Calculated properties

Task: estimate the r2SCAN + one-dimensional multiphonon theory with HSE06 coupling result for C(i)–Pt(Si) in diamond cubic elemental silicon (space group Fd-3m) (total spin moment of 1 μB in the +1 charge state and 0 μB in the 0 charge state, with a metastable structure in the 0 charge state) (remark: the same atoms are lower as another defect; a lower electronic state was found; other routes probably dominate; such values missed their lab check badly, and real capture can be far faster).
Answer: direct MPE hole capture cross section at 300 K (initial charge 0) 1.7e-17 cm²

Q: What does PBEsol ΔSCF on HSE06 geometries give for an added O atom (bonded to 3 Ga at 1.89 to 1.90 Å; 1.0 Å into the GaN from the interface at the N face (000-1) of GaN) at an N dangling bond (backed by three Ga) with O in place of the N (charge 0; 1.0 Å into the GaN from the interface at the N face (000-1) of GaN) in a stack of GaN capped with SiO2 on its polar surfaces (remark: atoms' shifts narrowly missed their lab check; one small model of the interface; includes this model's interface dipole)?
A: The ΔE_B(O 1s) referenced to the average line position inside the a-SiO2 layer without the defect is -0.49 eV, the oxygen 1s chemical shift excluding final-state screening, referred to the average photoemission line inside the amorphous SiO2 film without the defect is 1.16 eV and the ΔBE(O 1s), final-state component, w.r.t. avg. BE inside defect-free a-SiO2 is -1.65 eV.

Task: estimate the transition-state theory on r2SCAN+rVV10 with PBEsol's prefactor result for a single Au adatom at a close-packed step on the Nb(110) surface (remark: this method missed its lab check on barriers; the program warned about an electronic state; the slab's magnetism may be an artefact).
Answer: Γ_hop per path for step descent at 25 °C 8100 s⁻¹, Γ_hop per path for step descent at 100 °C 340000 s⁻¹, Γ_hop per path for step descent at 250 °C 2.4e+07 s⁻¹ and Γ_hop per path for step descent at 400 °C 2.5e+08 s⁻¹

Task: estimate the HSE06 hybrid DFT result for a Si dangling bond (backed by three Si) with P in place of the Si near the interface of nitrided SiO2 on Si(001) (1.4 Å deep in Si, measured from interface 1) (remark: one site in one model; not checked against measurements).
Answer: passivation reaction energy (negative if exothermic) exchanging atoms with black P and Si (Fermi level at mid-gap of Si) -1.49 eV

Task: estimate the LAK on r2SCAN geometries result for an O atom (bonded to 2 In and 2 Zn; 2.53 Å from the defect) at an O vacancy holding one H (charge -1; as H on metal; the missing O was bonded to 1 In and 3 Zn; nearest metals In at 1.5 Å, Zn at 1.8 Å, Zn at 1.9 Å, Zn at 2.2 Å and In at 3.3 Å) in amorphous In-Zn mixed oxide with a molar In-to-Zn ratio of 1:3 (remark: such values missed their lab check; a learned potential made the glass; it may ionize in a larger cell; metals trap two of the electrons, and in HSE06 such forms are almost never as stable as charge +1).
Answer: oxygen-17 quadrupolar coupling C_Q -1.92 MHz

Task: estimate the r2SCAN + harmonic transition-state theory result for a Si dangling bond (backed by three Si, a centre of the Pb family) near the interface of SiO2 on Si0.75Ge0.25(110) strained to Si (0.9 Å into the Si0.75Ge0.25 from interface 1, total charge 0, reaction: Si• + NH3 → Si-NH2 + H) (remark: one path at one site in one model; the bonds that change differ from those named; the released atom ends up bonded, not free; the products have a lower arrangement; only H's modes are counted; no tunnelling; not checked against measurements).
Answer: hydrogen-to-deuterium isotope effect on the backward reaction rate at 125 °C 1.9 and hydrogen-to-deuterium isotope effect on the backward reaction rate at 400 °C 1.6

Task: estimate the optB86b-vdW on r2SCAN geometries result for Mo migration by the vacancy mechanism in Ta2AlC (space group P63/mmc) (on Al's site, paired with a vacancy of Al) (remark: not checked against measurements; activation energies built on it missed their lab check).
Answer: barrier to migration parallel to the (001) plane 1.27 eV and highest saddle-point energy for solute jumps, relative to the most stable solute–vacancy pair 1.27 eV

Q: What does binary-encounter-Bethe (BEB) theory on Hartree-Fock orbitals with an ωB97M-V threshold give for gaseous YCl3(NMe3) (name: trichloro(trimethylamine)yttrium) (remark: not checked against measurements)?
A: The total electron impact ionisation cross-section at 100 eV is 22.0 Å², the total electron impact ionisation cross-section at 200 eV is 17.3 Å², the total electron impact ionisation cross-section at 500 eV is 10.1 Å² and the total electron impact ionisation cross-section at 1000 eV is 6.11 Å².

Task: estimate the RPBE//r2SCAN+rVV10 result for the etch step (*N)2(*NH)SiF + H2O(g) → (*N)2SiF(OH)···*NH2 (H2O adding across the Si-N back bond (to *NH)) on a-Si3N4 (NH2 areal density = 4.3 nm⁻², NH areal density = 4.3 nm⁻²) (Si with F at 1.61 Å and N at 1.70, 1.78 and 1.82 Å in the initial state, 1.16 nm² per cell) (remark: r2SCAN+rVV10 missed its lab check on barriers; its edge-sharing tetrahedra may be unusually reactive; one patch of a glass that a learned potential made; one site of one small amorphous model; other bonds change too; the surface is metastable, as it has a lower form).
Answer: back-reaction barrier 4.16 eV

Task: estimate the r2SCAN-D4/SMD//B3LYP-D4 result for aqueous-phase Si-N cleavage by HF + H3PO4 in Si(NH2)(OH)2-N(SiH3)2 (SiN cluster model) (3 additional explicit water molecules, 1 M preassociated etchant, associative pathway) (remark: this method missed its lab check; the change with temperature is unreliable; probably overstates the barrier, as another protonated group would leave first; ωB97M-V's Si-N barriers are far below those from measured etch rates).
Answer: decadic logarithm of the Eyring–Polanyi rate per bond in s⁻¹ at 80 °C with the pre-formed etchant complex at 1 mol dm⁻³ 9.6 and decadic logarithm of the Eyring–Polanyi rate per bond in s⁻¹ at 160 °C with the pre-formed etchant complex at 1 mol dm⁻³ 9.9

Q: What does DFT (PBEsol) give for substitutional Rh (Au site) at the 1/2⟨110⟩ dislocation of 60° character in Au (gold) (space group Fm-3m) (Burgers vector b = 1/2⟨110⟩, ξ = ⟨110⟩, glide on (111), linear defect density of 1 per 8.7 Å)?
A: The bulk value of the shortest Rh bond length is 2.85 Å and the Löwdin charge of Rh in the bulk is -0.20 e.

Task: estimate the PBEsol ΔSCF on r2SCAN+rVV10 geometries result for a Cl atom (bonded to Ga of the surface; accepting an H bond from O) of reacted SiMe3Cl (split into C3H10OSi (with OH from the slab, with no bond to the surface) and Cl (on Ga)) on GaN(10-10) surface with every topmost Ga capped by one OH and every topmost N by one H (at a coverage of 1.01/nm²) (remark: its lab check passed, but had no case like this; other products may be lower).
Answer: Cl 2p3/2 binding energy (referenced to the vacuum level of the adsorbate-free surface, calibrated to one measured line) 203.87 eV

Q: What does RPBE//r2SCAN+rVV10 give for the reaction O(surface) + F2(g) → 2 F(surface) + 1/2 O2(g) on (0001) face of hexagonal La2O3, initially bare, after each of 0.8 O per nm² is replaced by 2 F (lateral cell area of 1.20 nm²) (remark: not checked against measurements)?
A: The mean ΔE_rxn from zero up to this coverage is -4.93 eV.

Task: estimate the r2SCAN+rVV10 result for a gain peak (mostly the antisymmetric C-H stretch of CH3 bonded to N; the highest in wavenumber of 3 such) in the infrared difference spectrum (after less before, reacting groups only, field normal to the surface, 20 cm-1 line width) of the step O-H* + Hf(NMe2)4 → O-Hf(NMe2)3* + HNMe2 on 4H-SiC(0001) with 1 ML of OH atop the surface Si atoms (lateral cell size 1.0 nm²) (remark: not checked against measurements; an idealized termination; the product may have lower forms).
Answer: IR intensity increase ΔI per cell, as one line of the same peak height 4.9 km/mol

Task: estimate the PBEsol ΔSCF on HSE06+D3(BJ) geometries result for an O atom (bonded to 2 Hf at 1.92 to 1.96 Å with an angle of 137°; 4.7 Å from the defect's centre; 6.5 Å into the amorphous HfO2 from the other interface) at an O vacancy (charge 0; 5.1 Å into the amorphous HfO2 from the interface) in a stack of 1L MoS2 covered by amorphous HfO2 (remark: atoms' shifts narrowly missed their lab check; one small model of the interface).
Answer: O 1s core-level shift relative to the same atom in the defect-free structure 0.00 eV, O 1s chemical shift due to initial-state effects, relative to the same atom in the defect-free system 0.02 eV and O 1s ΔBE, final-state part (with defect minus without, same atom) -0.02 eV

Task: estimate the rev-vdW-DF2 result for an ordered monolayer of C6H6O (R-OH → RO* + ½ H2, R = phenyl) on bare (111)-oriented nickel surface (packing density 3.85 molecules/nm², 2 per supercell) (remark: not checked against measurements; a ring has leant over, and binds through its carbons).
Answer: per-molecule reaction energy ΔE_r (from the uncoated surface and gaseous reactant, ΔE_r < 0 favorable) -1.19 eV and areal reaction energy ΔE/A (uncoated surface and gas as reference, ΔE < 0 favorable) -4.6 eV/nm²